Simulation summary

[OFR2] HfSb2 [P4/nmm, #129]: calculated band gap = 0.0 eV
[PBEsol] ZnSrO2 [Pnma, #62], (100) slab, t_film = 5.8 Å (remark: doubtful: the cells may differ in a second way, such as a distortion that only some of them made, so their differences needn't come from the stated change): electron affinity = 3.6 eV
[r²SCAN] Ti2GeN [P63/mmc, #194]: formation energy = -1.3 eV/atom
[HSEsol] ordered Sn0.5Ge0.25Si0.25O2 [Imm2, #44]: calculated band gap = 3.7 eV
[mTASK] Ge2SiN4 [I-42d, #122], Al on the Ge site, 25% Al doping: calculated widest gap near the Fermi level = 3.560 eV, calculated gap between filled and empty levels = 0.000 eV
[r²SCAN] ordered Al0.5Ga0.5 [Amm2, #38], Mg on the Al site (next to 8 Al and 2 Ga), on 1 of 15 sublattice sites: substitution energy = 0.0 eV
[r²SCAN] dittmarite-type KH2MnPO5 (remark: not the ground state; doubtful: two programs disagree under PBEsol): mean electron effective mass = 0.47 m_e
[LDA] Li2CdGe [Fm-3m], (110) surface, 4.5 Å film (remark: doubtful: it includes the strain energy of another functional's geometry): surface energy = 0.6 J/m2
[r²SCAN+D3(BJ)] GaS [C2/m, #12], nanosheet, 1 layer thick: mean electron effective mass = 0.33 m_e
[MS-B86bl] ordered Mg0.4Cd0.6S0.4Se0.6 [Cm, #8], (010) slab, t_film = 6.3 Å: ionization energy = 5.9 eV
[PBEsol] Pu2O2S [P-3m1], (10-11) surface, 8.8 Å film (remark: doubtful: the result may have an error that comes from the set-up or the analysis): largest spin moment on one atom = 4.137 μB
[r²SCAN+SOC] SrRh2 [P63/mmc], (10-10) surface, 9.3 Å film: density of states within about 0.2 eV of the Fermi level = 1.014 states/eV per atom
[r²SCAN] PtRbO6I [P312, #149], (11-20) slab, t_film = 10.4 Å: electron affinity = 5.2 eV
[HISS] LaPdP [P63/mmc]: calculated band gap = 0.0 eV
[HSE06] Hf6C5 [R-3m, #166], neutral vacant Hf site (site 1 of 3), supercell of 33 atoms, under carbon-rich conditions (remark: doubtful: it includes the strain energy of another functional's geometry): formation energy = 1.4 eV
[r²SCAN] AlGa4BP6 [P3m1, #156]: calculated widest gap near the Fermi level = 0.949 eV, calculated gap between filled and empty levels = 0.949 eV
[r²SCAN+rVV10] LiZrCoGe [F-43m], neutral Co vacancy, 32-atom cell: net spin moment of the cell = 1 μB, largest spin moment on one atom = 0.248 μB
[N12] Fe5Si [Cmmm, #65], (010) slab, t_film = 11.8 Å (remark: doubtful: it includes the strain energy of another functional's geometry): surface energy = 3.0 J/m2
[PET-MAD-S 1.6 (machine-learned potential)] Tl2SeI4 [I4/mmm]: volume = 42 Å³/atom
[HSE06] VTiZr2C4 [R3m, #160], (11-20) slab, t_film = 4.7 Å: work function = 3.8 eV
[r²SCAN] Au2Pd6Nb [Immm, #71]: calculated band gap = 0.0 eV
[PET-OMat-S (machine-learned potential)] MoWNbSe6 [Cm, #8], N on the Se site (site 3 of 6), on 1 of 18 sublattice sites (remark: doubtful: it includes the strain energy of another functional's geometry): substitution energy = 1.3 eV
[MACE-MPA-0 (machine-learned potential)] Pd2InPb3 [Fmm2]: formation energy = -0.2 eV/atom
[HSE06] CsCl-type PbLi: density of states within about 0.4 eV of the Fermi level = 0.314 states/eV per atom
[mBEEF] ordered ZnS0.25Se0.75 [I-42m, #121], P on the Se site (site 2 of 2), on 1 of 12 sublattice sites (remark: doubtful: it includes the strain energy of another functional's geometry): substitution energy = 2.2 eV
[HSEsol+SOC] ordered In0.25Al0.75N [R3m, #160], (11-20) slab, t_film = 4.8 Å: calculated smallest direct gap = 2.029 eV
[GAM] Ni12Y2P7 [P-6, #174], S on the P site (3-fold site), on 1 of 14 sublattice sites (remark: doubtful: it includes the strain energy of another functional's geometry): substitution energy = 1.4 eV
[r²SCAN+rVV10] TiCaN2 [Pmmn, #59], (100) slab, t_film = 3.6 Å: surface energy = 1.4 J/m2
[r²SCAN] Cu4NiCo [P3m1, #156] (remark: doubtful: it includes the strain energy of another functional's geometry): formation energy = 0.0 eV/atom
[HSE06] Bi3Ag4Li2Rb6Sb [Cm, #8] (remark: doubtful: the cell and its end members may not have kept one structure): energy of mixing from Rb3LiAg2Bi2 and Rb3LiAg2Sb2 in the Pm structure = 0.385 meV/atom
[HSE06] NaGeSb [P63mc, #186], Sn on the Sb site, on 1 of 8 sublattice sites (remark: doubtful): net spin moment of the cell = 0.500 μB, largest spin moment on one atom = 0.051 μB
[PBEsol+SOC] beta-Si3N4, Zn on the Si site, on 1 of 12 sublattice sites: calculated widest gap near the Fermi level = 4.022 eV, calculated gap between filled and empty levels = 0.000 eV; vs experimental value: undoped Si3N4 (amorphous): band gap 5.0 eV (approximate value)